interface between SiO₂ and Si(001) in model 2, Si dangling bond (backed by three Si, a centre of the Pb family) near the interface, 1.1 Å into the Si from interface 1, total charge 0, reaction: Si-H → H in one of that atom's back bonds / DFT (r2SCAN) (remark: one path at one site in one model; the same calculation in HSE06 missed its lab check) / Ea,fwd 1.61 eV / barrier height for the reverse reaction 0.18 eV / reaction energy ΔEr (EFS − EIS) 1.43 eV
an O vacancy near the interface of SiO2 on the polar faces of 4H-SiC, 3.1 Å into the amorphous SiO2 from interface 1, the Si face, (0001), of 4H-SiC against SiO2, total charge 0, reaction: Si-Si + H2O → Si-OH + H-Si / r²SCAN+rVV10 (remark: one path at one site in one model; a route with other bond changes is lower; more than one step, with one saddle converged; not checked against measurements) / Ea,fwd 3.01 eV / barrier height for the reverse reaction 3.89 eV